{"formula": "C6H6N4O", "sg": "P21/c", "xc": "r2SCAN+rVV10", "electrons per atom (filled shells, N 2p)": 3.7, "band centre from the valence band top (filled shells, N 2p) [eV]": -5.32}
{"formula": "La2MnGa10", "sg": "I4/mmm", "xc": "r2SCAN", "electrons per atom (filled shells, La 5d)": 2.1, "band centre from the Fermi level (filled shells, La 5d) [eV]": -2.83, "electrons per atom (filled shells, La 4f)": 0.2, "band centre from the Fermi level (filled shells, La 4f) [eV]": -1.42, "electrons per atom (filled shells, Mn 3d)": 5.7, "band centre from the Fermi level (filled shells, Mn 3d) [eV]": -2.58}
{"formula": "LaNi2PN", "sg": "Cmcm", "xc": "r2SCAN", "electrons per atom (filled shells, La 5d)": 1.8, "band centre from the Fermi level (filled shells, La 5d) [eV]": -2.98, "electrons per atom (filled shells, La 4f)": 0.3, "band centre from the Fermi level (filled shells, La 4f) [eV]": -1.80, "electrons per atom (filled shells, Ni 3d)": 8.8, "band centre from the Fermi level (filled shells, Ni 3d) [eV]": -2.22}
{"formula": "Ce2AsON", "sg": "P3m1", "xc": "r2SCAN", "electrons per atom (filled shells, As 4p)": 3.6, "band centre from the valence band top (filled shells, As 4p) [eV]": -1.17, "electrons per atom (filled shells, O 2p)": 4.6, "band centre from the valence band top (filled shells, O 2p) [eV]": -4.17, "electrons per atom (filled shells, N 2p)": 3.7, "band centre from the valence band top (filled shells, N 2p) [eV]": -2.28}
{"formula": "YMgCrS4", "sg": "Imma", "xc": "r2SCAN", "electrons per atom (filled shells, Y 4d)": 1.8, "electrons per atom (filled shells, Cr 3d)": 4.6, "band centre from the valence band top (filled shells, Cr 3d) [eV]": -1.81, "electrons per atom (filled shells, S 3p)": 4.9, "band centre from the valence band top (filled shells, S 3p) [eV]": -2.10}
{"formula": "In2ZrF6", "sg": "P-3m1", "xc": "r2SCAN+rVV10", "electrons per atom (filled shells, F 2p)": 5.5, "band centre from the valence band top (filled shells, F 2p) [eV]": -6.15}
{"formula": "Sc4SnSbO", "sg": "Cmcm", "xc": "r2SCAN", "electrons per atom (filled shells, Sc 3d)": 1.8, "band centre from the Fermi level (filled shells, Sc 3d) [eV]": -2.20, "electrons per atom (filled shells, Sn 5s)": 1.4, "band centre from the Fermi level (filled shells, Sn 5s) [eV]": -7.97, "electrons per atom (filled shells, Sn 5p)": 3.5, "band centre from the Fermi level (filled shells, Sn 5p) [eV]": -2.42}
{"formula": "C2H5N2Cl", "sg": "Cmc21", "xc": "r2SCAN+rVV10", "electrons per atom (filled shells, Cl 3p)": 5.7, "band centre from the valence band top (filled shells, Cl 3p) [eV]": -0.32}
{"formula": "LaNiPdAl", "sg": "R3m", "xc": "r2SCAN", "electrons per atom (filled shells, Pd 4d)": 9.3, "band centre from the Fermi level (filled shells, Pd 4d) [eV]": -3.76, "electrons per atom (filled shells, Al 3p)": 2.2, "band centre from the Fermi level (filled shells, Al 3p) [eV]": -2.78}
{"formula": "Pb3Se2Br2", "sg": "C2/m", "xc": "r2SCAN+rVV10", "electrons per atom (filled shells, Pb 6s)": 2.0, "band centre from the valence band top (filled shells, Pb 6s) [eV]": -7.21, "electrons per atom (filled shells, Pb 6p)": 1.5, "electrons per atom (filled shells, Se 4p)": 4.6, "band centre from the valence band top (filled shells, Se 4p) [eV]": -1.93, "electrons per atom (filled shells, Br 4p)": 5.4}
{"formula": "Hf4Ir5Zn", "sg": "P4/mmm", "xc": "r2SCAN", "electrons per atom (filled shells, Hf 5d)": 3.0, "band centre from the Fermi level (filled shells, Hf 5d) [eV]": -3.79, "electrons per atom (filled shells, Ir 5d)": 8.0, "band centre from the Fermi level (filled shells, Ir 5d) [eV]": -3.48, "electrons per atom (filled shells, Zn 3d)": 10, "band centre from the Fermi level (filled shells, Zn 3d) [eV]": -7.73}
{"formula": "PbIn2Br2Cl2", "sg": "C2/m", "xc": "r2SCAN+rVV10", "electrons per atom (filled shells, Pb 6s)": 2.0, "band centre from the valence band top (filled shells, Pb 6s) [eV]": -7.12, "electrons per atom (filled shells, Pb 6p)": 1.3, "electrons per atom (filled shells, In 5s)": 1.9, "band centre from the valence band top (filled shells, In 5s) [eV]": -2.51, "electrons per atom (filled shells, In 5p)": 0.9}
{"formula": "Y3AuZn2", "sg": "P4/mmm", "xc": "r2SCAN", "electrons per atom (filled shells, Y 4d)": 2.4, "band centre from the Fermi level (filled shells, Y 4d) [eV]": -2.00, "electrons per atom (filled shells, Au 5d)": 9.6, "band centre from the Fermi level (filled shells, Au 5d) [eV]": -5.13, "electrons per atom (filled shells, Zn 3d)": 9.9, "band centre from the Fermi level (filled shells, Zn 3d) [eV]": -7.21}
{"formula": "Zn5In", "sg": "P4/mmm", "xc": "r2SCAN", "electrons per atom (filled shells, Zn 3d)": 10, "band centre from the Fermi level (filled shells, Zn 3d) [eV]": -7.81, "electrons per atom (filled shells, In 5s)": 1.3, "band centre from the Fermi level (filled shells, In 5s) [eV]": -5.54, "electrons per atom (filled shells, In 5p)": 2.5, "band centre from the Fermi level (filled shells, In 5p) [eV]": -4.12}
{"formula": "Gd3Mg3AuTl2", "sg": "P-62m", "xc": "r2SCAN", "electrons per atom (filled shells, Tl 6s)": 1.4, "band centre from the Fermi level (filled shells, Tl 6s) [eV]": -6.96, "electrons per atom (filled shells, Tl 6p)": 2.9, "band centre from the Fermi level (filled shells, Tl 6p) [eV]": -1.53}
{"formula": "RbU(BO3)2", "sg": "R-3", "xc": "r2SCAN+U", "electrons per atom (filled shells, B 2p)": 1.0, "band centre from the valence band top (filled shells, B 2p) [eV]": -4.72, "electrons per atom (filled shells, O 2p)": 4.8, "band centre from the valence band top (filled shells, O 2p) [eV]": -3.14}